Crystal & Symmetry & Functional & Remark & Highest phonon wavenumber at q = 0 (without LO–TO splitting) [cm⁻¹] \\
\hline
cubic lead titanium manganese oxide Pb$_{2}$TiMnO$_{6}$ & Fm-3m & SevenNet-l3i5 (machine-learned potential) & not the ground state; without LO-TO splitting & 741 \\